Calculated properties

non-crystalline SiO2 with 4.1 surface OH groups per square nanometer, reaction O-[C4H12NSi]* + MoF6 → O-MoF5* + [C4H12NSi]F at a full inhibitor layer of bis(dimethylamino)dimethylsilane (bound by SiMe2(NMe2)2 + H* → SiC4H12N* + C2H7N; 2.1 per nm²), 1.45 nm² cell, gas at 10 Pa | transition-state theory on HSE06-D3(BJ)//r2SCAN+rVV10 (remark: not checked against measurements; its electronic state is in doubt; one patch of a glass that a learned potential made; the slab has a lower form; with estimated vibrations) | log10 of the net rate per site in s⁻¹, ignoring competing reactions (250 °C) -18.5 | log10 of the net rate per site in s⁻¹, ignoring competing reactions (400 °C) -14.5 | log10 of the net rate per site in s⁻¹, ignoring competing reactions (550 °C) -11.9
amorphous Si3N4 film surface with NH2 and NH site densities of 4.3 and 4.3 nm⁻², respectively, reaction NH2* + ethanedithiol → C2H5S2* + NH3 (ethanedithiol = 1,2-ethanedithiol), 1.16 nm² cell, gas at 10 Pa | transition-state theory on HSE06-D3(BJ)//r2SCAN+rVV10 (remark: r2SCAN+rVV10 missed its lab check on sticking probabilities; a higher saddle may lie on the way; its edge-sharing tetrahedra may be unusually reactive; one patch of a glass that a learned potential made; the saddle covers only part of the step; the slab has a lower form) | log10 of the net rate per site in s⁻¹, ignoring competing reactions (150 °C) -2.8 | log10 of the net rate per site in s⁻¹, ignoring competing reactions (250 °C) -2.6 | log10 of the net rate per site in s⁻¹, ignoring competing reactions (350 °C) -2.4 | log10 of the net rate per site in s⁻¹, ignoring competing reactions (450 °C) -2.2
clean (0001) surface of ruthenium, reaction Hf(NMe2)4 → Hf(NMe2)3* + NMe2* (Hf(NMe2)4 = tetrakis(dimethylamido)hafnium) at a full inhibitor layer of butylphosphonic acid (bound by BuPO3H2 → PC4H10O3* + ½ H2; 5.7 per nm²), less one molecule per cell,, 1.57 nm² cell, gas at 10 Pa | transition-state theory on r2SCAN+rVV10 (remark: not checked against measurements; a surface atom is drawn up, over an unknown barrier; from a constrained structure, not a true saddle; the final products' energy is unknown; the reference layer relaxed to a lower form; with estimated vibrations) | log10 of the net rate per site in s⁻¹, ignoring competing reactions (150 °C) -75.1 | log10 of the net rate per site in s⁻¹, ignoring competing reactions (250 °C) -62.1 | log10 of the net rate per site in s⁻¹, ignoring competing reactions (350 °C) -53.1
bare W(110), reaction HfCl4 → HfCl3* + Cl* at a full inhibitor layer of acetylacetone (enol) (bound by Hacac → C5H7O2* + ½ H2; 2.7 per nm²), 1.48 nm² cell, gas at 10 Pa | transition-state theory on optB88-vdW//r2SCAN+rVV10 (remark: not checked against measurements; from a constrained structure, not a true saddle; the product can fall back, so it assumes a further step that takes 1 s; the top may be a constrained point on the way into the layer; with estimated vibrations) | log10 of the net rate per site in s⁻¹, ignoring competing reactions (150 °C) -12.8 | log10 of the net rate per site in s⁻¹, ignoring competing reactions (250 °C) -13.0 | log10 of the net rate per site in s⁻¹, ignoring competing reactions (350 °C) -13.1